Q: What does PBE give for a neutral vacant Sn site (site 1 of 2) in orthorhombic Sn₄Ge₂HfSiO₁₆ (Fmmm) (24-site supercell)?
A: The net magnetic moment of the simulation cell (spin only) is 4 μB and the maximum spin magnetic moment on a single atom is 0.397 μB.

Task: estimate the PBEsol result for a neutral vacant Zn site in alpha-PbO2-type zinc fluoride (24-site supercell).
Answer: net magnetic moment of the simulation cell (spin only) 2 μB and maximum spin magnetic moment on a single atom 0.136 μB

Task: estimate the BLYP result for Mn-site Zn in tetragonal MnRbSb (P4/nmm) (at a (001) biaxial strain of -1.5% (ordered structure's axes), site fraction 1/8).
Answer: net magnetic moment of the simulation cell (spin only) 5 μB and maximum spin magnetic moment on a single atom 3.872 μB

Task: estimate the PBE result for N substituting for O (site 1 of 4) in Ca2WMoO8 (C2) (6.25% N).
Answer: net magnetic moment of the simulation cell (spin only) 1 μB and maximum spin magnetic moment on a single atom 0.501 μB

Task: estimate the r2SCAN result for Al-site Zn in trigonal AlScInN₃ (P3m1) (1/4 substitution).
Answer: net magnetic moment of the simulation cell (spin only) 0.999 μB and maximum spin magnetic moment on a single atom 0.141 μB

Q: What does r2SCAN+D3(BJ) give for As-site S (site 5 of 6) in monoclinic AlGa₂As₃ (Cm) (8.33% S doping) (remark: doubtful)?
A: The net magnetic moment of the simulation cell (spin only) is 0.000 μB and the maximum spin magnetic moment on a single atom is 0.000 μB.

Task: estimate the r2SCAN+D3(BJ) result for Bi-site Si (3-fold site) in β-bismuth monoiodide (C2/m) (1/12 substitution).
Answer: net magnetic moment of the simulation cell (spin only) 0.999 μB and maximum spin magnetic moment on a single atom 0.196 μB

Task: estimate the PBE result for Cu-site Zn in tetragonal CuRbTe (P4/nmm) (25% Zn-doped, under +1% (001) epitaxial strain) (remark: doubtful).
Answer: net magnetic moment of the simulation cell (spin only) 0.275 μB and maximum spin magnetic moment on a single atom 0.052 μB

Task: estimate the PBEsol+D3(BJ) result for S substituting for P (site 2 of 4) in Al3P2As (Cm) (12.5% S) (remark: doubtful).
Answer: net magnetic moment of the simulation cell (spin only) 0.113 μB and maximum spin magnetic moment on a single atom 0.004 μB

Q: What does PW91 give for Bi-site Pb (site 1 of 2) in rhombohedral AlFeBi₂O₆ (R3) (1/8 substitution)?
A: The net magnetic moment of the simulation cell (spin only) is 19 μB and the maximum spin magnetic moment on a single atom is 4.006 μB.

Task: estimate the PBEsol result for neutral Li on the vanadium site in monoclinic VLi₂O₂ (C2/m) (30-site supercell) (remark: doubtful: the moment doesn't fit the electron count, so bands are partly filled on this k-mesh).
Answer: net magnetic moment of the simulation cell (spin only) 2.516 μB and maximum spin magnetic moment on a single atom 2.213 μB

Task: estimate the PBEsol result for a neutral Li interstitial defect in β-silicon carbide (32-site supercell) (remark: doubtful: the moment doesn't fit the electron count, so bands are partly filled on this k-mesh).
Answer: net magnetic moment of the simulation cell (spin only) 0.779 μB and maximum spin magnetic moment on a single atom 0.006 μB

Task: estimate the LDA result for Se-site I (site 3 of 3) in hexagonal ordered WS₀.₅Se₁.₅ (P6̄m2) (1/18 substitution) (remark: doubtful).
Answer: net magnetic moment of the simulation cell (spin only) 0.004 μB and maximum spin magnetic moment on a single atom 0.000 μB

Task: estimate the PBE result for As-site Sn in orthorhombic Cs₂SiAs₂ (Ibam) (12.5% Sn doping).
Answer: net magnetic moment of the simulation cell (spin only) 0.996 μB and maximum spin magnetic moment on a single atom 0.337 μB

Task: estimate the rSCAN result for Ga-site Cd in cubic gallium antimonide (12.5% Cd doping) (remark: doubtful).
Answer: net magnetic moment of the simulation cell (spin only) 0.120 μB and maximum spin magnetic moment on a single atom 0.011 μB

Task: estimate the PBEsol result for a neutral vacant Sc site (site 2 of 3) in monoclinic ordered Sc₀.₅In₀.₅N (Pm) (24-site supercell) (remark: doubtful: it relaxed to a cell whose proportions differ from the given one's by over 8%).
Answer: net magnetic moment of the simulation cell (spin only) 1.908 μB and maximum spin magnetic moment on a single atom 0.278 μB

Q: What does r2SCAN give for a neutral vacant Si site (site 2 of 2) in orthorhombic ordered Sn₀.₂₅Si₀.₇₅O₂ (Cmmm) (24-site supercell)?
A: The net magnetic moment of the simulation cell (spin only) is 4.001 μB and the maximum spin magnetic moment on a single atom is 0.568 μB.

Q: What does vdW-DF2 give for N substituting for O (next to 1 Hf and 2 Ti) in HfTiO4 (Cm) (6.25% N)?
A: The net magnetic moment of the simulation cell (spin only) is 1 μB and the maximum spin magnetic moment on a single atom is 0.717 μB.

Q: What does PBEsol give for a neutral Al vacancy in In3AlP4 (Pmm2) (32-atom cell) (remark: doubtful: the moment doesn't fit the electron count, so bands are partly filled on this k-mesh)?
A: The net magnetic moment of the simulation cell (spin only) is 1.888 μB and the maximum spin magnetic moment on a single atom is 0.326 μB.

Q: What does PW91 give for In substituting for Ge (site 2 of 3) in SnGe3Si2N8 (Pm) (1 in 6)?
A: The net magnetic moment of the simulation cell (spin only) is 1 μB and the maximum spin magnetic moment on a single atom is 0.233 μB.

Q: What does PBE+D3 give for a neutral vacant In site in rhombohedral AlInAsSb (R3m) (28-site supercell) (remark: doubtful: the moment doesn't fit the electron count, so bands are partly filled on this k-mesh)?
A: The net magnetic moment of the simulation cell (spin only) is 0.761 μB and the maximum spin magnetic moment on a single atom is 0.391 μB.

Task: estimate the vdW-DF2 result for N-site Si (site 1 of 2) in orthorhombic GaSc₂N₃ (Immm) (6.67% Si doping) (remark: doubtful: the moment doesn't fit the electron count, so bands are partly filled on this k-mesh).
Answer: net magnetic moment of the simulation cell (spin only) 0.728 μB and maximum spin magnetic moment on a single atom 0.257 μB

Task: estimate the PBEsol+D3 result for a neutral vacant P site in cubic gallium phosphide (32-site supercell) (remark: doubtful).
Answer: net magnetic moment of the simulation cell (spin only) 0.331 μB and maximum spin magnetic moment on a single atom 0.020 μB

Q: What does PBE+D3(BJ) give for a neutral vacant Si site in LiNbO3-type magnesium metasilicate (40-site supercell)?
A: The net magnetic moment of the simulation cell (spin only) is 4.001 μB and the maximum spin magnetic moment on a single atom is 0.400 μB.

Task: estimate the PBEsol result for a neutral vacant Se site in tetragonal PbLi₄Se₂I₂ (P4/mmm) (36-site supercell) (remark: doubtful: the moment doesn't fit the electron count, so bands are partly filled on this k-mesh).
Answer: net magnetic moment of the simulation cell (spin only) 1.296 μB and maximum spin magnetic moment on a single atom 0.298 μB

Q: What does PBEsol give for P substituting for O (6-fold site) in hexagonal La2O3 (P-3m1) (under +1.5% of biaxial strain in the (0001) plane, 1 in 18)?
A: The net magnetic moment of the simulation cell (spin only) is 1 μB.

Q: What does PW91+U give for Mg-site Zn in tetragonal magnesium chromite (MgCr₂O₄) (I4₁/amd) (1/4 substitution)?
A: The net magnetic moment of the simulation cell (spin only) is 0.001 μB and the maximum spin magnetic moment on a single atom is 2.941 μB.

Task: estimate the PBE result for a neutral vacant Ba site in cubic barium zirconate (Pm3̄m) (40-site supercell) (remark: doubtful: the moment doesn't fit the electron count, so bands are partly filled on this k-mesh).
Answer: net magnetic moment of the simulation cell (spin only) 1 μB and maximum spin magnetic moment on a single atom 0.051 μB

Task: estimate the LDA result for Ga-site Cd in rhombohedral GaScO₃ (R3c) (1/8 substitution).
Answer: net magnetic moment of the simulation cell (spin only) 1 μB and maximum spin magnetic moment on a single atom 0.110 μB

Task: estimate the PBE+D3(BJ) result for Se-site P (site 2 of 2) in trigonal ordered SnS₁.₅Se₀.₅ (P3m1) (16.7% P doping) (remark: doubtful: the moment doesn't fit the electron count, so bands are partly filled on this k-mesh).
Answer: net magnetic moment of the simulation cell (spin only) 0.743 μB and maximum spin magnetic moment on a single atom 0.123 μB

Q: What does PBEsol give for F-site O (site 1 of 4) in monoclinic PbCaF₄ (P2₁/m) (12.5% O doping)?
A: The net magnetic moment of the simulation cell (spin only) is 0.989 μB and the maximum spin magnetic moment on a single atom is 0.424 μB.

Q: What does PBEsol give for O-site N (next to 1 Hf and 2 Zr) in orthorhombic TiZr₂HfO₈ (C222) (12.5% N doping)?
A: The net magnetic moment of the simulation cell (spin only) is 1 μB and the maximum spin magnetic moment on a single atom is 0.475 μB.